{"compound": "In7P6As", "space_group": "Imm2, orthorhombic", "method": "GFN1-xTB (tight binding)", "lowest q = 0 optical phonon frequency ν_opt (minus sign if imaginary) [cm^-1]": 33.15}
{"compound": "HfTiO4", "space_group": "P21/c, monoclinic", "system": "uniaxial strain ε = +1% along [100]", "method": "PET-MAD-S 1.6 (machine-learned potential)", "lowest q = 0 optical phonon frequency ν_opt (minus sign if imaginary) [cm^-1]": -152.3}